Computed values

## adsorbed PCl$_{3}$ on clean anatase-TiO$_{2}$(101), coverage 0.86 per nm², reacted: split into PCl2 (on O and Ti) and Cl (on Ti), 1 P-Cl bond opened
rev-vdW-DF2//r2SCAN+rVV10 results
remark: not checked against measurements; other products may be lower
ΔE$_{ads}$, reactive, from the gas phase (exothermic < 0): -1.56 eV

## slab model of the orthorhombic Pca21 ZrO$_{2}$ (010) surface (free-standing, 6 cation layers), 27 Å² surface cell with 1 × (3 O removed, 2 N substituted in) on each side, polar along [001]
r2SCAN+rVV10 results
remark: not checked against measurements; the k-mesh can miss a band edge
electron affinity (EA) based on the bulk conduction band edge, averaged over the top and bottom surfaces: 1.64 eV

## clean amorphous InGaZnO$_{4}$ with adsorbed GeH$_{4}$, molecularly adsorbed at 0.86 per nm²
r2SCAN+rVV10 results
remark: one small patch, and a learned potential made the glass
E$_{def}$(surface): 0.08 eV
adsorbate distortion energy: 0.08 eV
adsorbate-surface interaction energy relative to the deformed fragments: -0.80 eV
E$_{c}$^nl contribution to E$_{ads}$: -0.18 eV
zero-point vibrational energy difference upon adsorption: 0.04 eV
highest harmonic vibrational frequency of the adsorbate: 2246 cm^-1

## non-crystalline In–Ga–Zn oxide with [In]:[Ga]:[Zn] = 5:1:3, In atom (bonded to 5 O at 2.05 to 2.33 Å), melt-quench model no. 3, without defects
r²SCAN results
remark: such values missed their lab check, which had only other elements; a learned potential made the glass
¹¹⁵In C_Q: -306 MHz
quadrupolar asymmetry: 0.15

## amorphous Ga$_{2}$O$_{3}$ (a-Ga$_{2}$O$_{3}$), Ga atom (neighbours O at 1.86, 1.87, 1.97 and 2.01 Å; H at 1.69 Å; nearest metal Ga at 2.94 Å; 1.69 Å from the defect) at an O vacancy holding one H (charge 0; as H on metal; the missing O was bonded to 3 Ga; nearest metals Ga at 1.6 Å, Ga at 2.0 Å, Ga at 2.1 Å, Ga at 3.3 Å and Ga at 3.4 Å)
r²SCAN results
remark: not checked against measurements; a learned potential made the glass; this method's Ga and In couplings were 30 to 70% too small in two measured radicals; the isotropic part lacks core polarization; this form is never the stable one in HSE06
Ga-69 isotropic HFCC: 788 MHz
⁶⁹Ga principal hyperfine coupling (smallest in magnitude): 758 MHz
intermediate-magnitude ⁶⁹Ga A-tensor principal component: 760 MHz
gallium-69 principal hyperfine parameter A of largest magnitude: 846 MHz

## gas-phase ion-pair formation e⁻ + MoCp2(OMe)2 → MoCp(OMe)2⁺ + Cp⁻ + e⁻
r2SCAN-D4//ωB97X-D3(BJ) results
remark: not checked against measurements
thermodynamic energy threshold E$_{thr}$ at 0 K: 6.29 eV

## Si-substituted rutile TiO$_{2}$ (2 Si_Ti per 8-f.u. cell), one stress-free SQS cell, Cm symmetry, axes of ideal rutile with a ≤ b, monodomain, T = 0 K, fixed strain
LDA results
remark: the same calculation in r2SCAN+rVV10 missed its lab check; the cell is polar, so this may be a frozen ferroelectric's response; its symmetry isn't settled; undoped rutile TiO2 comes out much too soft
differential permittivity along b averaged over fields from −1 to +1 MV/cm: 102
induced polarization along b at 1 MV/cm (stiffer sense): 8.32 μC/cm²
energy stored per unit volume in a 1 MV/cm field along the stiffer of the ±b directions: 3.30 J/cm³
field-induced polarization at 1 MV/cm along b in the softer sense: 9.51 μC/cm²
volumetric capacitive energy density at 1 MV cm⁻¹ along b, for the field sign giving the larger induced polarization: 3.94 J/cm³

## non-crystalline In–Ga–Zn oxide with [In]:[Ga]:[Zn] = 3:1:1, O atom (bonded to 4 In; 3.15 Å from the defect) at interstitial H (charge +1; as a hydroxyl; nearest metals In at 2.5 Å, Ga at 2.6 Å, In at 2.7 Å, In at 2.7 Å and In at 2.8 Å)
LAK on r2SCAN geometries results
remark: such values missed their lab check; a learned potential made the glass
¹⁷O QCC (C_Q): 2.27 MHz